With LDA, we obtain for hexagonal GaSb (gallium(III) antimonide) (No. 186) (on the lattice of InSb) a compression modulus of 18 GPa. In experiments on unstrained GaSb (zincblende, F-43m), the bulk modulus is 56 GPa.